First-principles data

wurtzite Al0.75Sc0.25N with La on 16.7% of the cation sites, (0001) film at +3% biaxial strain, one quasi-random Al28Sc12La8N48 cell | r2SCAN+rVV10 (remark: this method missed its lab check) | electromechanical coupling coefficient k_t² 19.9 %
wurtzite-structure GaN with an overall cation-site Sc fraction of 50% and the dopants filling adjacent cation layers along c in turn, stress-free, Ga24Sc24N48 cell | r2SCAN+rVV10 (remark: not checked against measurements) | electromechanical coupling coefficient k_t² 5.2 %
wz-Al0.67Sc0.33N containing substitutional C and O at anion-site fractions of 2.08% and 2.08%, respectively, stress-free, one quasi-random Al32Sc16CN46O cell | r2SCAN (remark: the same calculation in r2SCAN+rVV10 missed its lab check) | electromechanical coupling coefficient k_t² 18.8 %
lanthanum-doped wurtzite AlN (33.3% of cation sites), (0001) film at +1% biaxial strain, one quasi-random Al32La16N48 cell | PBEsol (remark: the same calculation in r2SCAN+rVV10 missed its lab check) | electromechanical coupling coefficient k_t² 5.2 %